Calculated properties

1. Fe2CoAl (space group Immm), (010) surface: r2SCAN meta-GGA surface energy σ 2.3 J/m²
2. (111)-oriented In8Hf2O15 surface (space group C2/c): r2SCAN meta-GGA surface energy σ 0.6 J/m²
3. (101)-oriented MgAl2Te4 surface (space group I-4): r2SCAN meta-GGA surface energy σ 0.5 J/m²
4. (10-15)-oriented LiWN2 surface (space group P63/mmc): r2SCAN meta-GGA surface energy σ 0.9 J/m²
5. (105)-oriented La4Al4Ge6Si12O13 surface (space group Immm): r2SCAN meta-GGA (remark: may be polar) surface energy σ 1.7 J/m²
6. (110)-oriented ZnAl2SiN4 surface (space group Pmc21): r2SCAN meta-GGA surface energy σ 2.4 J/m²
7. (210)-oriented aragonite-type LaBO3 surface: r2SCAN meta-GGA surface energy σ 0.8 J/m²
8. KBaBiUO7 (space group Imma), (011) surface: r2SCAN meta-GGA (remark: may be polar) surface energy σ 0.8 J/m²
9. (100)-oriented CsLuGeO4 surface (space group Pna21): r2SCAN meta-GGA surface energy σ 0.3 J/m²
10. (110)-oriented Ag2AuIrS4 surface (space group Pbam): r2SCAN meta-GGA surface energy σ 0.6 J/m²
11. (0001)-oriented Zn5O4S surface (space group P63/mmc), alternative slab cut: r2SCAN meta-GGA surface energy σ 1.6 J/m²
12. (0001)-oriented LuScPdB3C3Bi surface (space group R3): r2SCAN meta-GGA surface energy σ 1.4 J/m²